First-principles data

N on Si's site next to interstitial Ni in diamond cubic Si (Fd-3m) (net spin 1 μB at charge 0 and 0 μB at charge -1) was studied in r2SCAN (remark: such values missed their lab check), where its relaxation energy (charge 0, from the geometry of charge -1) equals 0.10 eV, its Huang Rhys factor (charge 0, from the geometry of charge -1) equals 5.1, its effective phonon energy (charge 0, along the 0/-1 configuration coordinate) equals 19 meV, its relaxation energy (charge -1, from the geometry of charge 0) equals 0.11 eV, its Huang Rhys factor (charge -1, from the geometry of charge 0) equals 5.7 and its effective phonon energy (charge -1, along the 0/-1 configuration coordinate) equals 20 meV.

An O atom (bonded to 2 Ga and 1 Zn; 3.78 Å from the defect) at an O vacancy (charge +2; the missing O was bonded to 2 Ga and 1 Zn; nearest metals Ga at 2.0 Å, Zn at 2.5 Å, Zn at 3.1 Å, Ga at 3.2 Å and Zn at 3.4 Å) in amorphous indium gallium zinc oxide with an atomic ratio of In:Ga:Zn = 1:3:6 was studied in LAK on r²SCAN geometries (remark: such values missed their lab check; a learned potential made the glass; includes a lasting rearrangement of the glass), where its quadrupole coupling C_Q of ¹⁷O equals 3.28 MHz.

Within HSE06, S<sub>O</sub> in monoclinic ZrO<sub>2</sub> (P2<sub>1</sub>/c) (charge +3, spin 1/2, on the O site with 3 Zr at a mean 2.09 Å, about C1 symmetry, nucleus: O with 4 Zr at 2.07 to 2.30 Å, 2.61 Å from the atom with the most spin) (remark: this charge is never the stable one) is found to have a net p spin on the atom (in its PAW sphere) of 0.012 electrons.

the oxygen-vacancy–nitrogen complex near the interface of amorphous-HfO<sub>2</sub>-capped monolayer WS<sub>2</sub> (1.1 Å from interface 1 on the amorphous HfO<sub>2</sub> side) was studied in r²SCAN+rVV10 (remark: one site in one model; not checked against measurements), where its binding energy (positive if bound) relative to a free N atom (charge +1 before and after) equals 4.92 eV.

SiH2CH3 adsorbed on Si-terminated TaSi2(10-12) precovered with 7.9 Br per nm² (1.53 nm² cell) was studied in rev-vdW-DF2 (remark: the surface itself rearranges; the layer rearranges into a higher form than its reference, and a lower one may exist; the layer has a lower arrangement that the search missed; may include a further rebuilding of the surface), where its shortest bond from adsorbate Si to surface Si equals 2.41 Å, its longest C-H bond length within the adsorbate equals 1.10 Å, its C-Si bond length within the adsorbate equals 1.88 Å and its longest Si-H bond length within the adsorbate equals 1.50 Å.

Within r²SCAN+rVV10, the reaction Ba* + F* + Si(CH3)3(OCH3)(g) → Ba(OCH3)* + SiF(CH3)3(g) at a top Ba atom (originally bonded to 7 F) on BaF<sub>2</sub> (111) surface (1.48 nm² supercell) (remark: not checked against measurements) is found to have a reaction energy of the ligand's uptake of 0.36 eV.

Within r²SCAN+rVV10, the reaction SiH2Cl2 → SiH2Cl* + Cl* (dissociative adsorption) on bare wurtzite ZnO(10-10) (cell area 1.34 nm²) (remark: the path is probably at a poor site) is found to have a change in the cell's outward dipole (with the products adsorbed, from the surface before the step) of -0.09 e Å.

Within LDA on r²SCAN+rVV10 geometries, a free-standing (111) film of 6 cation layers cut from monoclinic (P21/c) HfO2 (bare, doped with 2 N for O and 1 O vacancy per 49 Å² cell, dopants in the outermost cation layer) (remark: not checked against measurements) is found to have a solution energy (taking up NH3 and giving off H2O) of 2.636 eV per N and a change on doping in the vacuum-level step (face near the dopants minus far face) of -0.66 eV.

The band of the antisymmetric C-H stretch of CH3 bonded to Si (the higher in wavenumber of 2 such; 2 modes per cell) at the reacting site after the step O-H* + O-SiMe2(NMe2)* → (O)2SiMe2* + HNMe2 (earlier: SiMe2(NMe2)2 binds at O-H and loses NMe2 as HNMe2) on hydroxylated α-Al<sub>2</sub>O<sub>3</sub>(0001) with a bridging OH density of 15.3 nm⁻² (1.4 nm² surface cell) was studied in r²SCAN+rVV10 (remark: the product may have lower forms), where its mean length of the stretching bonds equals 1.090 Å and its Cartesian force constant between the bond's two atoms (along the bond) equals 30.8 eV/Å².

interstitial H in amorphous InGaZnO4 of low density (5.53 g/cm³) (168-atom sample no. 6) was studied in r²SCAN + transition-state theory (remark: a learned potential made the glass; not checked against measurements), where its ratio of the proton's diffusivity to the deuteron's (at 100 °C) equals 5.0.

the aqueous cleavage of the Si-N bond of Si(NH2)3-N(SiH3)2 (a cluster model of silicon nitride) by H2O2 (keeping its O-O bond) (3 further explicit waters, etchant at 1 mol/L, associative path) was studied in ωB97M-V/C-PCM//B3LYP-D4 (remark: this method missed its lab check), where its Gibbs energy of the reactant complex relative to the separated reactants (25 °C) equals 17.9 kJ/mol, its Gibbs energy of the first transition state relative to the separated reactants (Si-O forms, 25 °C) equals 58.2 kJ/mol, its Gibbs energy of the first intermediate relative to the separated reactants (adduct, 25 °C) equals 1.6 kJ/mol, its Gibbs energy of the second transition state relative to the separated reactants (H transfer, 25 °C) equals 23.7 kJ/mol, its Gibbs energy of the second intermediate relative to the separated reactants (adduct, 25 °C) equals 13.3 kJ/mol and its Gibbs energy of the third transition state relative to the separated reactants (Si-O forms and H transfer, 25 °C) equals 51.8 kJ/mol.

Within r²SCAN+rVV10//rev-vdW-DF2, the reaction Mo(PhMe)2* + O* → Mo(PhMe)* + cyclo[C(CH3)(O)CHCHCHCHCH]* on Mo(110) precovered with 9.1 O per nm² (supercell area of 1.75 nm²) (remark: the same calculation in rev-vdW-DF2 missed its lab check on clean surfaces' barriers; includes a transfer of charge that depends on the cell, and is probably overstated; the path may rise further; only an estimate, as no saddle converged) is found to have an activation barrier from the separately adsorbed reactants of 2.46 eV.

Within rev-vdW-DF2, CH<sub>3</sub>CO on Al/Ru-terminated RuAl(110) is found to have a net Bader charge on the adsorbate of -0.91 e, a work function change on adsorption (one adsorbate per 1.01 nm²) of -0.22 eV and a highest harmonic wavenumber of the adsorbate of 3035 cm-1.

Within HSE06, an In atom (bonded to 5 O at 2.04 to 2.46 Å; 2.9 Å from the defect's centre; 1.0 Å into the amorphous InGaZnO4 from the interface) at an O vacancy with added H (charge +3; 1.6 Å into the amorphous InGaZnO4 from the interface) in a stack of amorphous Al2O3 on amorphous InGaZnO4 (remark: one small model of the interface; includes a wider rearrangement of the stack; an unsure alignment; atoms move off their sites; the passivant doesn't stay bonded at the defect) is found to have an intrinsic-atomic-orbital (IAO) charge of In (ground state) of 1.27 e.

Br migration by the interstitial mechanism in Ni3Si (Pm-3m) (at rest Br takes a site of Si and pushes that atom out) was studied in PBEsol on rescaled r²SCAN geometries (remark: not checked against measurements; the small cell strains the interstitial, raising its energy; the small cell strains the saddle, raising its energy; reaching this path from the most stable site may cost more), where its migration barrier for diffusion in three dimensions (without zero-point energy) equals 0.59 eV and its migration barrier for diffusion in three dimensions (with zero-point energy from r2SCAN) equals 0.59 eV.

Within r2SCAN, an O atom (bonded to 4 In; 3.35 Å from the defect) at an O vacancy holding two H (charge 0; as two H on metals; the missing O was bonded to 4 In; nearest metals In at 2.2 Å, In at 2.2 Å, In at 2.2 Å, In at 2.4 Å and In at 3.7 Å) in amorphous InGaO_x (In/Ga = 3/1) (remark: such values missed their lab check; a learned potential made the glass) is found to have a quadrupole coupling C_Q of ¹⁷O of -2.17 MHz and a field-gradient asymmetry η of 0.50.

Within HSE06, F on O's site next to a vacancy of Ga in beta-Ga2O3 (C2/m) (charge -1, spin 1/2, on the Ga site with 4 O at a mean 1.84 Å and the O site with 3 Ga at a mean 1.91 Å, about Cs symmetry, nucleus: F with 2 Ga at 1.95 to 1.96 Å, part of the defect, 7.44 Å from the atom with the most spin) (remark: in a test radical the isotropic part was over 25% off the all-electron value) is found to have an isotropic ¹⁹F hyperfine coupling a of 0.31 MHz and an axial ¹⁹F hyperfine coupling b (A∥ = a + 2b) of -0.22 MHz.

Within r²SCAN ΔSCF on r²SCAN+rVV10 geometries, a C atom (bonded to H, 2 C and Hf; one of 5 alike) of intact adsorbed HfCp(NMe2)3 on clean Cu<sub>2</sub>O(111) surface (0.81 nm⁻² coverage) (remark: its lab check passed, but had no case like this; another termination may be more stable; the surface is metastable, as it has a lower form; partly dissociated, with a bond stretched by over 18%; less sure, as electrons probably drifted into a level that the hole pulls down) is found to have a core-level C 1s binding energy (from the vacuum level of the adsorbate-free surface, calibrated to one measured line) of 290.20 eV.

Within r²SCAN+rVV10, a loss peak (mostly the scissor of NH2 bonded to Si) in the infrared difference spectrum (after less before, reacting groups only, field normal to the surface, 20 cm-1 line width) of the step N-H* + SiMe3(NMe2) → N-SiMe3* + HNMe2 on β-Si<sub>3</sub>N<sub>4</sub>(10-10) with 4.5 NH<sub>2</sub>/nm² and 4.5 NH/nm² (1.3 nm² surface cell) (remark: not checked against measurements; the product may have lower forms) is found to have an infrared intensity lost (per cell, as that of one line of the same height) of 38 km/mol.

Within HISS, near-interface La_Al in an a-Al<sub>2</sub>O<sub>3</sub>/a-InGa<sub>3</sub>Zn<sub>2</sub>O<sub>8</sub> stack (0.4 Å from interface 1 in a-InGa<sub>3</sub>Zn<sub>2</sub>O<sub>8</sub>, coordinated by 5 O) (remark: one site in one model; a metastable level in HSE06; not converged with the cell's size) is found to have a transition level above valence band of amorphous InGa3Zn2O8 (+1/0) of 1.22 eV.

rock-salt MgO with 2 B on Mg sites and 2 N on O sites in a 16-formula-unit supercell (lowest arrangement found, stress-free, space group Cc, pseudocubic axes a ≤ b ≤ c, single domain at 0 K and fixed strain) was studied in PBEsol (remark: the same calculation in r2SCAN+rVV10 missed its lab check; the rock-salt cell is probably only metastable; r2SCAN+rVV10 misses the rise in permittivity seen in real (Be,Mg)O films), where its mean static permittivity equals 10.4, its static permittivity along a equals 9.56, its static permittivity along b equals 10.6 and its static permittivity along c equals 11.1.

Within HSE06+D3(BJ)//r²SCAN+rVV10, the Fe monomer on monolayer MoSe<sub>2</sub> (no chemical reaction with the support) (remark: the same calculation in r2SCAN+rVV10 missed its lab check) is found to have a binding energy against the free atom (positive if bound) of 0.88 eV.

Within PBEsol on rescaled r²SCAN geometries, a free-standing 1.66 nm thick (101) film of IrSi (Pnma) (24 atomic planes, Ir termination top and bottom, bulk-truncated d<sub>12</sub>(Ir–Si) = 0.21 Å, 300 K, I ∥ [010]) (remark: not checked against measurements; functionals differ widely on its moments) is found to have a ballistic conductance per width (Fermi level shifted by -0.2 eV) of 11.6 G₀/nm, a ballistic conductance per width (Fermi level shifted by -0.1 eV) of 13.8 G₀/nm, a ballistic conductance per width (Fermi level shifted by +0.1 eV) of 13.4 G₀/nm and a ballistic conductance per width (Fermi level shifted by +0.2 eV) of 13.4 G₀/nm.

Within RPBE-D3//r²SCAN+rVV10, Cl<sub>2</sub> adsorbed on the clean In<sub>0.5</sub>Ga<sub>0.5</sub>As(110) surface (undissociated, 0.69 molecules/nm²) (remark: the same calculation in r2SCAN+rVV10 missed its lab check; the alloy is an ordered stand-in; at best metastable, as a reacted form is lower in r2SCAN+rVV10) is found to have an adsorption energy (negative if bound) of -0.68 eV.

Within PBEsol, randomly placed S atoms on Al sites in Al3Sc (Pm-3m) (2.9 per 100 lattice sites, or 4% of the Al sites) is found to have a density of states at the Fermi level of 0.36 states/(eV atom).

The W<sub>Hf</sub>–Y<sub>Hf</sub> center in HfZrO<sub>4</sub> (Pc) (polar orthorhombic phase, Hf and Zr in alternate (001) planes, charge -1, spin 1, about C1 symmetry, nucleus: Zr with 7 O at 2.05 to 2.24 Å, 3.43 Å from the atom with the most spin) was studied in PBEsol on HSE06 geometries (remark: hardly checked against measurements for such a metal; the isotropic part lacks core polarization), where its axial ⁹¹Zr hyperfine coupling b (A∥ = a + 2b) equals -0.36 MHz.

Within ωB97M-V//ωB97X-D3(BJ), the gas-phase ligand exchange In(C2H5)F2 + Zn(C2H5)2 → In(C2H5)2F + Zn(C2H5)F is found to have a Eckart tunneling factor at the highest transition state (100 °C) of 1, a Eckart tunneling factor at the highest transition state (200 °C) of 1, a Eckart tunneling factor at the highest transition state (300 °C) of 1 and a Eckart tunneling factor at the highest transition state (400 °C) of 1.

Within rev-vdW-DF2//r²SCAN+rVV10, the removal of one surface atom as SiF(g) on H-capped 4H-SiC(000-1) with 12.2 H per nm² swapped for F (one H on every top C before exchange) (0.98 nm² supercell) (remark: not checked against measurements; a rebuilt layer, which a real surface needn't reach; an upper bound; on the hexagonally stacked one of this polytype's two terraces) is found to have a removal energy (at the easiest site found, with any ligands taken from the surface) of 7.17 eV.

missing O atom near the interface of amorphous SiO<sub>2</sub> with amorphous InGaZnO<sub>4</sub>, atomistic model 2 (0.4 Å from interface 1 on the amorphous SiO<sub>2</sub> side) was studied in HSE06 (remark: one site in one model; one charge is only metastable; this method missed its lab check), where its transition level above valence band of amorphous InGaZnO4 (-1/-2) equals 3.35 eV.

Within TASK on r²SCAN geometries, rutile GeO<sub>2</sub> (P42/mnm) with H at 1.04% of the O positions and a dopant density of 7.5 × 10²⁰ /cm³ (neutral dopants arranged periodically, fixed undoped r2SCAN cell, without spin-orbit interaction) (remark: the same calculation in HSE06 missed its lab check) is found to have a rise of the absorption edge (undoped host with as many electrons in rigid bands) of 0.992 eV, an optical effective mass (undoped host with as many electrons in rigid bands) of 0.427 m_e and a unscreened plasma energy (undoped host with as many electrons in rigid bands) of 1.55 eV.

An ordered alloy with Co on 1 of 8 Ti sites in TiN (Fm-3m) (neutral Ti7CoN8 cell of symmetry Fm-3m, in tension along [100], other stresses relaxed) was studied in r2SCAN, where its magnetic moment (per 16-atom cell, at 0% tensile strain) equals 2.57 μB, its magnetic moment (per 16-atom cell, at 1% tensile strain) equals 2.57 μB, its magnetic moment (per 16-atom cell, at 2.5% tensile strain) equals 2.54 μB, its magnetic moment (per 16-atom cell, at 5% tensile strain) equals 2.51 μB, its magnetic moment (per 16-atom cell, at 7.5% tensile strain) equals 2.47 μB and its magnetic moment (per 16-atom cell, at 10% tensile strain) equals 2.43 μB.

Within r2SCAN, an O atom (bonded to 2 Ga and 1 Zn; 2.64 Å from the defect) at interstitial H (charge -1; as H on metal; nearest metals Ga at 1.6 Å, In at 2.1 Å, Zn at 2.9 Å, Zn at 3.4 Å and Zn at 3.4 Å) in amorphous indium gallium zinc oxide with an atomic ratio of In:Ga:Zn = 1:2:1 (remark: such values missed their lab check; a learned potential made the glass; usually not the lowest form at this charge; includes a lasting rearrangement of the glass) is found to have a quadrupole coupling C_Q of ¹⁷O of 4.64 MHz and a field-gradient asymmetry η of 0.84.